First-principles data

Compound  Space group  Theory  Remark  Result
Cu2CdSnSeS3  No. 8  HSE06+SOC  -  thermopower S (undoped, T = 600 K) -529 μV K⁻¹; thermopower S (undoped, T = 900 K) -333 μV K⁻¹
PdGa  P213  HSE06+SOC  -  thermopower S (undoped, T = 300 K) 8 μV K⁻¹; thermopower S (undoped, T = 600 K) 16 μV K⁻¹; thermopower S (undoped, T = 900 K) 23 μV K⁻¹
chalcopyrite In0.5Ga0.5As  -  HSE06+SOC  -  thermopower S (undoped, T = 600 K) -515 μV K⁻¹; thermopower S (undoped, T = 900 K) -331 μV K⁻¹
Ag2AuAlF6  No. 12  r²SCAN+SOC  -  intrinsic Seebeck coefficient along the direction of highest electrical conductivity at 900 K -931 μV K⁻¹; S (undoped, second-best conducting axis, 900 K) -748 μV K⁻¹; zero-doping Seebeck coefficient at 900 K in the third most conductive principal direction -44 μV K⁻¹
Ti2TeSe6  No. 12  HSE06+SOC  -  thermopower S (undoped, T = 300 K) 66 μV K⁻¹; thermopower S (undoped, T = 600 K) 52 μV K⁻¹; thermopower S (undoped, T = 900 K) 51 μV K⁻¹
MgZnSn2As4  No. 82  HSE06+SOC  -  thermoelectric power of the undoped crystal parallel to the a axis at 600 K -555 μV K⁻¹; thermoelectric power of the undoped crystal parallel to the a axis at 900 K -360 μV K⁻¹; Sc (undoped, 600 K) -542 μV K⁻¹; Sc (undoped, 900 K) -342 μV K⁻¹
BaPtS2  No. 63  r²SCAN+SOC  The undoped crystal's own electrons and holes change the coefficient by 10 μV/K or more up to 10¹⁹ per cm³ at 300 K, up to 10²⁰ at 600 K and up to 10²⁰ at 900 K, and the second set's often at heavier doping and lower temperature too. Those values, of which some even have their sign reversed, hang on the gap, and on giving electrons and holes the same relaxation time. r2SCAN usually makes a gap too narrow. HSE06 gives these bands a gap of 0.92 eV  thermoelectric power of the undoped crystal parallel to the a axis at 300 K -316 μV K⁻¹; thermoelectric power of the undoped crystal parallel to the a axis at 600 K -342 μV K⁻¹; thermoelectric power of the undoped crystal parallel to the a axis at 900 K -311 μV K⁻¹; Sb (undoped, 300 K) -460 μV K⁻¹; Sb (undoped, 600 K) -331 μV K⁻¹; Sb (undoped, 900 K) -292 μV K⁻¹
PtAu2F6  No. 14  HSE06+SOC  -  thermopower S (undoped, T = 900 K) 124 μV K⁻¹
molybdenum sulfide selenide  No. 164  r²SCAN+SOC  The undoped crystal's own electrons and holes change the coefficient by 10 μV/K or more up to 10¹⁹ per cm³ at 900 K, and the second set's often at heavier doping and lower temperature too. Those values hang on the gap, and on giving electrons and holes the same relaxation time. r2SCAN usually makes a gap too narrow. HSE06 gives these bands a gap of 1.26 eV  thermoelectric power of the undoped crystal parallel to the a axis at 600 K -76 μV K⁻¹; thermoelectric power of the undoped crystal parallel to the a axis at 900 K -43 μV K⁻¹; Sc (undoped, 600 K) -713 μV K⁻¹; Sc (undoped, 900 K) -567 μV K⁻¹
NaCdSb  No. 62  HSE06+SOC  -  Sc (undoped, 300 K) -642 μV K⁻¹; Sc (undoped, 600 K) -370 μV K⁻¹; Sc (undoped, 900 K) -279 μV K⁻¹
MgGa2SiAs4  No. 121  HSE06+SOC  -  thermopower S (undoped, T = 900 K) -496 μV K⁻¹
PdSe6Br2  P-1  r²SCAN+SOC  The undoped crystal's own electrons and holes change the coefficient by 10 μV/K or more up to 10¹⁹ per cm³ at 900 K, and the second set's often at heavier doping and lower temperature too. Those values hang on the gap, and on giving electrons and holes the same relaxation time. r2SCAN usually makes a gap too narrow. HSE06 gives these bands a gap of 1.60 eV  intrinsic Seebeck coefficient along the direction of highest electrical conductivity at 600 K -637 μV K⁻¹; intrinsic Seebeck coefficient along the direction of highest electrical conductivity at 900 K -444 μV K⁻¹; S (undoped, second-best conducting axis, 600 K) 241 μV K⁻¹; S (undoped, second-best conducting axis, 900 K) 32 μV K⁻¹; zero-doping Seebeck coefficient at 600 K in the third most conductive principal direction 565 μV K⁻¹; zero-doping Seebeck coefficient at 900 K in the third most conductive principal direction 462 μV K⁻¹
CuSi2P3  No. 44  HSE06+SOC  -  thermoelectric power of the undoped crystal parallel to the a axis at 300 K -97 μV K⁻¹; thermoelectric power of the undoped crystal parallel to the a axis at 600 K -59 μV K⁻¹; thermoelectric power of the undoped crystal parallel to the a axis at 900 K -49 μV K⁻¹; Sb (undoped, 300 K) -318 μV K⁻¹; Sb (undoped, 600 K) -219 μV K⁻¹; Sb (undoped, 900 K) -207 μV K⁻¹
proustite (silver thioarsenite)  -  r²SCAN+SOC  -  thermopower S (undoped, T = 900 K) 5 μV K⁻¹
Ag3SbS4  No. 121  r²SCAN+SOC  The undoped crystal's own electrons and holes change the coefficient by 10 μV/K or more up to 10¹⁹ per cm³ at 600 K and up to 10¹⁹ at 900 K, and the second set's often at heavier doping and lower temperature too. Those values, of which some even have their sign reversed, hang on the gap, and on giving electrons and holes the same relaxation time. r2SCAN usually makes a gap too narrow. HSE06 gives these bands a gap of 1.16 eV  thermoelectric power of the undoped crystal parallel to the a axis at 300 K -599 μV K⁻¹; thermoelectric power of the undoped crystal parallel to the a axis at 600 K -267 μV K⁻¹; thermoelectric power of the undoped crystal parallel to the a axis at 900 K -167 μV K⁻¹; Sc (undoped, 300 K) -557 μV K⁻¹; Sc (undoped, 600 K) -253 μV K⁻¹; Sc (undoped, 900 K) -164 μV K⁻¹
In3AsTeSe2  No. 8  r²SCAN+SOC  The undoped crystal's own electrons and holes change the coefficient by 10 μV/K or more up to 10¹⁹ per cm³ at 900 K, and the second set's often at heavier doping and lower temperature too. Those values hang on the gap, and on giving electrons and holes the same relaxation time. r2SCAN usually makes a gap too narrow. HSE06 gives these bands a gap of 1.10 eV  thermopower S (undoped, T = 600 K) -416 μV K⁻¹; thermopower S (undoped, T = 900 K) -289 μV K⁻¹